Simulation summary

When monoclinic Nb$_2$La$_5$O$_{12}$ (C2/m, No. 12) is calculated with DFT-PBEsol (remark: doubtful: a missing or small moment may come from starting with too little spin, or none), the density of states within about 0.4 eV of the Fermi level is 0.106 states/eV per atom. We ran DFT (LDA) on monoclinic In$_2$SnGeBi$_2$ (Pm, No. 6) and found that its density of states within about 0.4 eV of the Fermi level is 0.525 states/eV per atom.